First-principles data

Crystal & System & Functional & Remark & Result \\
\hline
α-cristobalite SiO2(101) with 4.9 single silanols per nm² & reaction Al-O-H* + SiMe3(NMe2) → Al-O-SiMe3* + HNMe2 (next cycle's ligand exchange; following O-H* + AlMe3 → O-AlMe2* + CH4 and then O-AlMe2* + H2O → O-AlMe(OH)* + CH4 and then O-AlMe(OH)* + H2O → O-Al(OH)2* + CH4; the grafted Al is bonded to one O and one OH of the surface), 1.63 nm² cell & HSE06-D3(BJ)//r2SCAN+rVV10 with a ωB97M-V cluster correction & r2SCAN+rVV10 missed its lab check on barriers; a higher saddle may lie on the way; the barrier may be largely the molecule's release from another site; the saddle covers only a later part of the step; the saddle covers only part of the step; the starting surface has a lower form & reverse barrier (from the adsorbed products) 1.06 eV \\
amorphous HfO2 with 6.7 OH per nm² & reaction O-AlMeCl* + H2O → O-AlCl(OH)* + CH4 (co-reactant's ligand exchange; following O-H* + AlMe2Cl → O-AlMeCl* + CH4; the grafted Al is bonded to one O and one OH of the surface), 1.19 nm² cell & rev-vdW-DF2//r2SCAN+rVV10 & not checked against measurements; one patch of a glass that a learned potential made & adsorption energy before reaction (negative if bound) -0.71 eV; reaction energy (from the separated reactants to the separated products) -1.68 eV; reaction energy (from the separated reactants to the adsorbed products, before desorption) -1.94 eV; desorption energy of the gaseous product 0.26 eV \\
c-silicon & Se–Ge complex (SeSi–GeSi), total spin moment of 1 μB in the +1 charge state and 0 μB in the 0 charge state & HISS & this method missed its lab check & transition level above valence band (+1/0) 1.20 eV; transition level below conduction band (+1/0) 0.22 eV \\